{"compound": "clean W(110)", "system": "reaction HfCl4 → HfCl3* + Cl* at a full inhibitor layer of (3-aminopropyl)triethoxysilane (bound by APTES → SiC7H18NO2* + C2H5O*; 1.3 per nm²), less one molecule per cell,, 1.48 nm² cell, gas at 10 Pa", "method": "transition-state theory on optB88-vdW//r²SCAN+rVV10", "remark": "not checked against measurements; the product can fall back, so it assumes a further step that takes 1 s; with estimated vibrations", "log10 of the net rate per site in s⁻¹, ignoring competing reactions (150 °C)": -1.9, "log10 of the net rate per site in s⁻¹, ignoring competing reactions (250 °C)": -1.5, "log10 of the net rate per site in s⁻¹, ignoring competing reactions (350 °C)": -1.2}
{"compound": "bare TiC(100)", "system": "reaction Hf(NMe2)4 → C8H23HfN4* + H* (by C-H scission; Hf(NMe2)4 = tetrakis(dimethylamido)hafnium) at a full inhibitor layer of butanethiol (bound by BuSH → C4H9S* + H*; 2.5 per nm²), 1.21 nm² cell, gas at 10 Pa", "method": "transition-state theory on optB88-vdW//r²SCAN+rVV10", "remark": "not checked against measurements; an unconfirmed saddle; the product can fall back, so it assumes a further step that takes 1 s; with estimated vibrations", "log10 of the net rate per site in s⁻¹, ignoring competing reactions (150 °C)": -16.5, "log10 of the net rate per site in s⁻¹, ignoring competing reactions (250 °C)": -16.9, "log10 of the net rate per site in s⁻¹, ignoring competing reactions (350 °C)": -17.2}
{"compound": "Ge(100)-2×1:H, with a single H on every dimer atom", "system": "reaction Ge-H* + PH2(tBu) → Ge-tBu* + PH3 (PH2(tBu) = (tert-butyl)phosphine), 1.28 nm² cell, gas at 10 Pa", "method": "transition-state theory on rev-vdW-DF2//r²SCAN+rVV10", "remark": "this method missed its lab check on sticking probabilities; from a constrained structure, not a true saddle; with estimated vibrations", "log10 of the net rate per site in s⁻¹, ignoring competing reactions (150 °C)": -19.3, "log10 of the net rate per site in s⁻¹, ignoring competing reactions (250 °C)": -15.6, "log10 of the net rate per site in s⁻¹, ignoring competing reactions (350 °C)": -13.1, "log10 of the net rate per site in s⁻¹, ignoring competing reactions (450 °C)": -11.3}
{"compound": "clean Mo(110)", "system": "reaction Mo(CO)6 → Mo(CO)5* + CO* at a full inhibitor layer of octylphosphonic acid (bound by OctPO3H2 → PC8H18O3* + ½ H2; 5.9 per nm²), less one molecule per cell,, 1.54 nm² cell, gas at 10 Pa", "method": "transition-state theory on rev-vdW-DF2//r²SCAN+rVV10", "remark": "not checked against measurements; from a constrained structure, not a true saddle; other bonds change too; the final products' energy is unknown; the inhibitors move aside, over an unknown barrier; the reference layer relaxed to a lower form; the top may be a constrained point on the way into the layer; with estimated vibrations", "log10 of the net rate per site in s⁻¹, ignoring competing reactions (150 °C)": -51.4, "log10 of the net rate per site in s⁻¹, ignoring competing reactions (250 °C)": -42.3, "log10 of the net rate per site in s⁻¹, ignoring competing reactions (350 °C)": -36.1}
{"compound": "clean Cu(111)", "system": "reaction [C6H5S]* + HfCl4 → Cl* + [C6H5S]HfCl3 at a full inhibitor layer of benzenethiol (bound by PhSH → C6H5S* + ½ H2; 5.4 per nm²), 1.48 nm² cell, gas at 10 Pa", "method": "transition-state theory on optB88-vdW//r²SCAN+rVV10", "remark": "not checked against measurements; from a constrained structure, not a true saddle; the top may be a constrained point on the way into the layer; with estimated vibrations", "log10 of the net rate per site in s⁻¹, ignoring competing reactions (150 °C)": -8.7, "log10 of the net rate per site in s⁻¹, ignoring competing reactions (250 °C)": -7.0, "log10 of the net rate per site in s⁻¹, ignoring competing reactions (350 °C)": -5.9}
{"compound": "hydroxylated hexagonal La2O3(0001), with 10.0 OH per nm²", "system": "reaction O-H* + Hf(NMe2)4 → O-Hf(NMe2)3* + HNMe2 (Hf(NMe2)4 = tetrakis(dimethylamido)hafnium) at a full inhibitor layer of aniline (bound by aniline + OH* → C6H6N* + H2O; 3.3 per nm²), less one molecule per cell,, 1.20 nm² cell, gas at 10 Pa", "method": "transition-state theory on ωB97M-V//r²SCAN+rVV10", "remark": "not checked against measurements; the slab has a lower form; the surface has many forms, and lower ones may exist; with estimated vibrations", "log10 of the net rate per site in s⁻¹, ignoring competing reactions (150 °C)": -6.8, "log10 of the net rate per site in s⁻¹, ignoring competing reactions (250 °C)": -6.6, "log10 of the net rate per site in s⁻¹, ignoring competing reactions (350 °C)": -6.5}
{"compound": "a-MoO3 (4.1 OH nm⁻²), modelling the native oxide of molybdenum, bearing the surface product of O-H* + MoOF4 → O-MoOF3* + HF", "system": "reaction MoOF3* + H2 → MoHF3(OH)*, 1.46 nm² cell, gas at 10 Pa", "method": "transition-state theory on ωB97M-V//r²SCAN+rVV10", "remark": "not checked against measurements; from a constrained structure, not a true saddle; one patch of a glass that a learned potential made; the precursor's own reaction is doubtful; the product can fall back, so it assumes a further step that takes 1 s; with estimated vibrations", "log10 of the net rate per site in s⁻¹, ignoring competing reactions (150 °C)": -24.0, "log10 of the net rate per site in s⁻¹, ignoring competing reactions (250 °C)": -20.4, "log10 of the net rate per site in s⁻¹, ignoring competing reactions (350 °C)": -18.7, "log10 of the net rate per site in s⁻¹, ignoring competing reactions (450 °C)": -17.5}
{"compound": "a-HfO2 slab with 6.7 surface OH per nm²", "system": "reaction O-H* + Hf(NMe2)4 → O-Hf(NMe2)3* + HNMe2 (Hf(NMe2)4 = tetrakis(dimethylamido)hafnium) at a full inhibitor layer of isopropanol (bound by iPrOH + OH* → C3H7O* + H2O; 5.0 per nm²), less one molecule per cell,, 1.19 nm² cell, gas at 10 Pa", "method": "transition-state theory on optB88-vdW//r²SCAN+rVV10", "remark": "not checked against measurements; one patch of a glass that a learned potential made; with estimated vibrations", "log10 of the net rate per site in s⁻¹, ignoring competing reactions (150 °C)": -24.3, "log10 of the net rate per site in s⁻¹, ignoring competing reactions (250 °C)": -20.7, "log10 of the net rate per site in s⁻¹, ignoring competing reactions (350 °C)": -18.2}
{"compound": "a-SiO2 slab with 4.1 surface OH per nm²", "system": "reaction O-H* + Ru(tmm)(CO)3 → O-Ru(CO)3(tmm·H)* (Ru(tmm)(CO)3 = tricarbonyl(trimethylenemethane)ruthenium) at a full inhibitor layer of (dimethylamino)dimethyl(octyl)silane (bound by SiMe2(nOct)(NMe2) + H* → SiC10H23* + C2H7N; 2.8 per nm²), less one molecule per cell,, 1.45 nm² cell, gas at 10 Pa", "method": "transition-state theory on optB88-vdW//r²SCAN+rVV10", "remark": "not checked against measurements; one patch of a glass that a learned potential made; the product can fall back, so it assumes a further step that takes 1 s; the reference layer relaxed to a lower form; the slab has a lower form; with estimated vibrations", "log10 of the net rate per site in s⁻¹, ignoring competing reactions (150 °C)": -10.4, "log10 of the net rate per site in s⁻¹, ignoring competing reactions (250 °C)": -9.2, "log10 of the net rate per site in s⁻¹, ignoring competing reactions (350 °C)": -9.8}
{"compound": "a-Ta2O5 slab with 4.7 surface OH per nm²", "system": "reaction [C2H3O2]* + MoCl5 → Cl* + [C2H3O2]MoCl4* at a full inhibitor layer of acetic acid (bound by AcOH + OH* → C2H3O2* + H2O; 3.9 per nm²), less one molecule per cell,, 1.27 nm² cell, gas at 10 Pa", "method": "transition-state theory on HSE06-D3(BJ)//r²SCAN+rVV10", "remark": "not checked against measurements; a higher saddle may lie on the way; an unconfirmed saddle; in the adsorbed product the ligand only bridges to the surface; one patch of a glass that a learned potential made; other bonds change too; the product can fall back, so it assumes a further step that takes 1 s; the slab has a lower form; with estimated vibrations", "log10 of the net rate per site in s⁻¹, ignoring competing reactions (400 °C)": -2.7, "log10 of the net rate per site in s⁻¹, ignoring competing reactions (550 °C)": -4.2}
{"compound": "clean (100)-oriented TiN surface", "system": "reaction [C4H9S]* + GaCl3 → Cl* + [C4H9S]GaCl2 at a full inhibitor layer of butanethiol (bound by BuSH → C4H9S* + ½ H2; 5.6 per nm²), 1.78 nm² cell, gas at 10 Pa", "method": "transition-state theory on optB88-vdW//r²SCAN+rVV10", "remark": "not checked against measurements; from a constrained structure, not a true saddle; in the adsorbed product the ligand only bridges to the surface; other bonds change too; the reference layer relaxed to a lower form; the top may be a constrained point on the way into the layer; with estimated vibrations", "log10 of the net rate per site in s⁻¹, ignoring competing reactions (150 °C)": -13.4, "log10 of the net rate per site in s⁻¹, ignoring competing reactions (250 °C)": -10.9, "log10 of the net rate per site in s⁻¹, ignoring competing reactions (350 °C)": -9.2}
{"compound": "4H-SiC(0001), with one H on each top Si atom", "system": "reaction Si-H* + Hf(MeCp)2Me(OMe) → Si-Me* + HfH(MeCp)2(OMe) (Hf(MeCp)2Me(OMe) = methoxo(methyl)bis(methylcyclopentadienyl)hafnium), 0.98 nm² cell, gas at 10 Pa", "method": "transition-state theory on rev-vdW-DF2//r²SCAN+rVV10", "remark": "this method missed its lab check on sticking probabilities; a lower path may exist; on the hexagonally stacked one of this polytype's two terraces; with estimated vibrations", "log10 of the net rate per site in s⁻¹, ignoring competing reactions (150 °C)": -28.1, "log10 of the net rate per site in s⁻¹, ignoring competing reactions (250 °C)": -23.5, "log10 of the net rate per site in s⁻¹, ignoring competing reactions (350 °C)": -20.4, "log10 of the net rate per site in s⁻¹, ignoring competing reactions (450 °C)": -18.2}
{"compound": "clean Ru(0001)", "system": "reaction Hf(MeCp)2Me2 → C14H19Hf* + H* (by C-H scission; Hf(MeCp)2Me2 = dimethylbis(methylcyclopentadienyl)hafnium) at a full inhibitor layer of butanethiol (bound by BuSH → C4H9S* + ½ H2; 5.7 per nm²), less one molecule per cell,, 1.57 nm² cell, gas at 10 Pa", "method": "transition-state theory on rev-vdW-DF2//r²SCAN+rVV10", "remark": "not checked against measurements; assumes that the H is carried off; with estimated vibrations", "log10 of the net rate per site in s⁻¹, ignoring competing reactions (150 °C)": -18.8, "log10 of the net rate per site in s⁻¹, ignoring competing reactions (250 °C)": -15.9, "log10 of the net rate per site in s⁻¹, ignoring competing reactions (350 °C)": -13.8}
{"compound": "amorphous Si3N4 with 4.3 NH2 and 4.3 NH per nm², carrying the product of N-H* + Ru(acac)3 → N-Ru(acac)2* + Hacac", "system": "reaction Ru(acac)2* + H2 → RuH(acac)* + Hacac, 2.33 nm² cell, gas at 10 Pa", "method": "transition-state theory on optB88-vdW//r²SCAN+rVV10", "remark": "not checked against measurements; a higher saddle may lie on the way; an approximate top, which may be no true saddle; its edge-sharing tetrahedra may be unusually reactive; one patch of a glass that a learned potential made; the slab has a lower form", "log10 of the net rate per site in s⁻¹, ignoring competing reactions (150 °C)": -16.4, "log10 of the net rate per site in s⁻¹, ignoring competing reactions (250 °C)": -11.8, "log10 of the net rate per site in s⁻¹, ignoring competing reactions (350 °C)": -8.6, "log10 of the net rate per site in s⁻¹, ignoring competing reactions (450 °C)": -6.5}
{"compound": "wurtzite CoO(0001) with 5.7 bridging OH per nm² (a model of cobalt's native oxide)", "system": "reaction O-H* + Ru(tmm)(CO)3 → O-Ru(CO)3(tmm·H)* (Ru(tmm)(CO)3 = tricarbonyl(trimethylenemethane)ruthenium) at a full inhibitor layer of butylphosphonic acid (bound by BuPO3H2 → PC4H10O3* + H*; 2.8 per nm²), 1.40 nm² cell, gas at 10 Pa", "method": "transition-state theory on HSE06-D3(BJ)//r²SCAN+rVV10", "remark": "not checked against measurements; a higher saddle may lie on the way; a product has no bond to the surface, and might desorb; a surface atom is drawn up, over an unknown barrier; an unconfirmed saddle; other bonds change too; the product can fall back, so it assumes a further step that takes 1 s; the true top may be higher; with estimated vibrations", "log10 of the net rate per site in s⁻¹, ignoring competing reactions (150 °C)": -12.2, "log10 of the net rate per site in s⁻¹, ignoring competing reactions (250 °C)": -12.5, "log10 of the net rate per site in s⁻¹, ignoring competing reactions (350 °C)": -12.7}
{"compound": "disordered RuO2/Ru(0001) with 3.8 OH nm⁻², a stand-in for ruthenium's native oxide", "system": "reaction hexyne → C6H10* (in which the surface's O-H bond parts; hexyne = 3-hexyne), 1.57 nm² cell, gas at 10 Pa", "method": "transition-state theory on optB88-vdW//r²SCAN+rVV10", "remark": "r2SCAN+rVV10 missed its lab check on sticking probabilities; its electronic state is in doubt; one patch of a glass that a learned potential made; the saddle covers only part of the step", "log10 of the net rate per site in s⁻¹, ignoring competing reactions (150 °C)": 3.0, "log10 of the net rate per site in s⁻¹, ignoring competing reactions (250 °C)": 2.3, "log10 of the net rate per site in s⁻¹, ignoring competing reactions (350 °C)": 1.8, "log10 of the net rate per site in s⁻¹, ignoring competing reactions (450 °C)": 1.4}